interfacial Rh at coincident Mo(001)/TiN(001), most stable site, one solute atom per 0.79 nm², matched at 8:9 surface cells, rotated by 45°, TiN strained by -0.7% and -0.7% by r2SCAN (remark: an idealized interface, with no sites tried inside the TiN) → d_min(Rh-Ti) at the Rh solute 2.40 Å, d_min(Rh-Mo) at the Rh solute 2.66 Å, Bader charge of the Rh solute -1.18 e, Voronoi volume of the Rh solute 15.2 Å³